Calculated properties

Formula & Space group & Method & Efficiency of a flat lens's zone at 532 nm [%] \\
\hline
Rb2Hg(TeO3)2 & C2/m & Meep, on r2SCAN with the gap of HSE06 & 19.8 \\
Sc$_{2}$TiO$_{5}$ & Pnma & Meep, on r2SCAN with the gap of HSE06 & 36.9 \\